formula & space group & case & functional & remark & result \\
\hline
ZrSi2 & Cmcm & Ge on Zr's site & PBEsol on r2SCAN geometries & not checked against measurements & dissolution energy of Ge with elemental bulk Ge and Zr as reference states 4.34 eV \\
niobium nitride (Nb4N3) & I4/mmm, #139 & oxygen trapped by the niobium vacancy, the lowest of the inequivalent Nb sites, O next to 5 Nb, host N displaced off the lattice sites, including the vacancy's formation, O taken from H2O with release of H2, removed Nb referred to the pure element & RPBE on rescaled r2SCAN geometries & not checked against measurements & solution energy E_sol excluding zero-point energy 0.34 eV; energy of solution corrected for zero-point vibrations using r2SCAN frequencies 0.12 eV \\